Calculated properties

Task: estimate the r²SCAN+rVV10 result for BaNb2O6(010) on cubic LaAlO3(110).
Answer: ideal work of separation 1.86 J/m^2, minimum distance across the interface d_min 1.85 Å and interface dipole barrier -0.236 eV

Q: What does r²SCAN+rVV10 give for PtSi(011) on AgGaTe2(110) (remark: this method failed a lab check: work of separation)?
A: The ideal work of separation is 0.949 J/m^2.

Q: What does r²SCAN+rVV10 give for YSi(001) on TiN(100)?
A: The ideal work of separation is 1.13 J/m^2, the minimum distance across the interface d_min is 2.06 Å and the Φ(YSi) − Φ(TiN) is 0.367 eV.

Task: estimate the r²SCAN+rVV10 result for TaMoN(001) on TiB(001).
Answer: ideal work of separation 3.90 J/m^2, minimum distance across the interface d_min 1.97 Å and Φ(TaMoN) − Φ(TiB) -0.923 eV

Task: estimate the r²SCAN+rVV10 result for CuAu(101) deposited on scheelite-type CaWO4(001) (remark: this method failed a lab check: a work of adhesion's change between two substrates).
Answer: ideal work of separation 0.490 J/m^2, work of adhesion W_ad (at most 2γ_metal) 0.491 J/m^2 and equilibrium contact angle 131 degrees

Task: estimate the r²SCAN+rVV10 result for LaScO3(100) on SnO2(100).
Answer: ideal work of separation 2.22 J/m^2, minimum distance across the interface d_min 2.02 Å and interface dipole barrier -1.58 eV

Q: What does r²SCAN+rVV10 give for GdAlO3(100) on Lu2O3(110)?
A: The ideal work of separation is 1.99 J/m^2, the minimum distance across the interface d_min is 2.15 Å and the interface dipole barrier is 0.802 eV.

Task: estimate the r²SCAN+rVV10 result for Pbcm CaNb2O4(010) on P63/mmc MoSe2(0001).
Answer: ideal work of separation 0.859 J/m^2, minimum distance across the interface d_min 2.92 Å and interface dipole barrier -1.90 eV

Task: estimate the r²SCAN+rVV10 result for Cu(001) on TaN-ended TaN(10−11) (tungsten carbide structure).
Answer: ideal work of separation 2.79 J/m^2, work of adhesion W_ad (at most 2γ_metal) 2.79 J/m^2, equilibrium contact angle 67.6 degrees and interlayer distance at the interface 2.00 Å

Q: What does r²SCAN+rVV10 give for TaN(10-10) (P-6m2) on monoclinic Al2O3(100) (remark: this method failed a lab check: work of separation)?
A: The ideal work of separation is 2.07 J/m^2.

Q: What does r²SCAN+rVV10 give for Fd-3m MgCu2(110) on P4/mmm FePt(001)?
A: The ideal work of separation is 3.51 J/m^2, the minimum distance across the interface d_min is 2.37 Å and the Φ(MgCu2) − Φ(FePt) is -0.430 eV.

Q: What does r²SCAN+rVV10 give for cubic ZnS(110) on LaFeO3(001), coincidence cell 2?
A: The ideal work of separation is 1.17 J/m^2, the minimum distance across the interface d_min is 1.98 Å and the interface dipole barrier is 1.43 eV.

Task: estimate the r²SCAN+rVV10 result for Na(100) on PtSb(10-10).
Answer: ideal work of separation 1.28 J/m^2, minimum distance across the interface d_min 2.93 Å and Φ(Na) − Φ(PtSb) -1.97 eV

Task: estimate the r²SCAN+rVV10 result for Pm-3m NiAl(111) on P-3m1 CaZn2P2(0001) (remark: this method failed a lab check: work of separation).
Answer: ideal work of separation 2.89 J/m^2

Task: estimate the r²SCAN+rVV10 result for Fm-3m NbC(100) on P-4m2 AlGaAs2(112) [zincblende (110)] (remark: this method failed a lab check: work of separation).
Answer: ideal work of separation 0.794 J/m^2

Q: What does r²SCAN+rVV10 give for Ti6O(10-10) on PtAl(100)?
A: The ideal work of separation is 3.84 J/m^2, the minimum distance across the interface d_min is 2.57 Å and the Φ(Ti6O) − Φ(PtAl) is -1.28 eV.

Q: What does r²SCAN+rVV10 give for P4/nmm ThOTe(001) on P-42m AgIn5Se8(001)?
A: The ideal work of separation is 0.435 J/m^2, the minimum distance across the interface d_min is 2.88 Å and the interface dipole barrier is -0.0488 eV.

Q: What does r²SCAN+rVV10 give for AlN(10-10) on SnO2(100), coincidence cell 2?
A: The ideal work of separation is 1.93 J/m^2, the minimum distance across the interface d_min is 1.72 Å and the interface dipole barrier is -0.677 eV.

Task: estimate the r²SCAN+rVV10 result for Cu3Al(001) on CoSi2(111).
Answer: ideal work of separation 2.68 J/m^2, minimum distance across the interface d_min 2.20 Å and Φ(Cu3Al) − Φ(CoSi2) -0.421 eV

Task: estimate the r²SCAN+rVV10 result for CaSc2O4(001) on BP(110).
Answer: ideal work of separation 1.52 J/m^2, minimum distance across the interface d_min 1.48 Å and interface dipole barrier -2.96 eV

Q: What does r²SCAN+rVV10 give for LaH2(111) on Mg(0001)?
A: The ideal work of separation is 1.08 J/m^2, the minimum distance across the interface d_min is 2.10 Å and the Φ(LaH2) − Φ(Mg) is -1.24 eV.

Q: What does r²SCAN+rVV10 give for PbS(100) on SrTe(100)?
A: The ideal work of separation is 0.436 J/m^2, the minimum distance across the interface d_min is 3.15 Å and the interface dipole barrier is 0.248 eV.

Q: What does r²SCAN+rVV10 give for TaAs2(100) on Cu(100), coincidence cell 3?
A: The ideal work of separation is 2.63 J/m^2, the minimum distance across the interface d_min is 2.29 Å and the Φ(TaAs2) − Φ(Cu) is 0.471 eV.

Task: estimate the r²SCAN+rVV10 result for hexagonal BN(0001) on CuNbO3(111).
Answer: ideal work of separation 0.301 J/m^2, minimum distance across the interface d_min 2.74 Å and interface dipole barrier -0.121 eV

Q: What does r²SCAN+rVV10 give for MnIr(112) on Ag3Sn(100)?
A: The ideal work of separation is 2.78 J/m^2, the minimum distance across the interface d_min is 2.63 Å and the Φ(MnIr) − Φ(Ag3Sn) is -0.191 eV.

Task: estimate the r²SCAN+rVV10 result for MoSi2(001) on InP(110) (remark: this method failed a lab check: work of separation).
Answer: ideal work of separation 1.41 J/m^2

Q: What does r²SCAN+rVV10 give for Ag(110) on In4Sn3O12(001) (remark: this method failed a lab check: work of separation)?
A: The ideal work of separation is 1.23 J/m^2.

Q: What does r²SCAN+rVV10 give for BaSb2O6(10-11) on KNdS2(0001)?
A: The ideal work of separation is 0.232 J/m^2, the minimum distance across the interface d_min is 2.76 Å and the interface dipole barrier is 1.57 eV.

Q: What does r²SCAN+rVV10 give for hexagonal MoS2(0001) on Cu2WS4(001)?
A: The ideal work of separation is 0.287 J/m^2, the minimum distance across the interface d_min is 3.40 Å and the interface dipole barrier is 0.0561 eV.

Task: estimate the r²SCAN+rVV10 result for NbSb2(20-1) on Sb2AsS2(20-1) (remark: this method failed a lab check: work of separation).
Answer: ideal work of separation 0.486 J/m^2

Q: What does r²SCAN+rVV10 give for P21/c XeF3(010) on P-3m1 HfS2(0001)?
A: The ideal work of separation is 0.203 J/m^2, the minimum distance across the interface d_min is 2.95 Å and the interface dipole barrier is 0.0171 eV.

Task: estimate the r²SCAN+rVV10 result for SrRuO3(101) on MgS(100) (remark: this method failed a lab check: work of separation).
Answer: ideal work of separation 1.45 J/m^2